DFT results

nickel metasilicate (space group C2/c) by optB88-vdW (remark: doubtful) -> hole mass (harmonic mean over directions) 2.276 m_e
Ag2MnF6 (space group C2/m), Pb(Ag) center, 1 of 6 replaced by HSE06 -> calculated gap between filled and empty levels 2.417 eV, net spin moment of the cell 10 μB, largest spin moment on one atom 3.464 μB
YRu2GeP (space group I4mm), Ni substituting for Ru, 1 in 10 by r2SCAN -> substitution energy 0.50 eV
Cd3HgZn2Te6 (space group P3m1), As substituting for Te (site 6 of 6), 4.17% As by r2SCAN -> lattice constant a 4.500 Å, lattice constant c 22.32 Å, mean distance from the doped site to its 4 nearest neighbours 2.580 Å, change in volume per atom -1.168 %